Calculated properties

[r²SCAN] YF3 [No. 194]: energy above the hull (EAH) = 67 meV per atom, cohesive energy = 6.11 eV per atom, density ρ = 5.25 g cm⁻³ [experiment: YF3 (Pnma): cohesive energy = 6.14 eV per atom (heats of formation), density = 5.069 g/cm³]
[r²SCAN] BaSr2TeO6 [No. 14]: C11 = 163 GPa, C12 = 85.0 GPa, C13 = 65.3 GPa, C22 = 178 GPa, C23 = 52.0 GPa, C33 = 149 GPa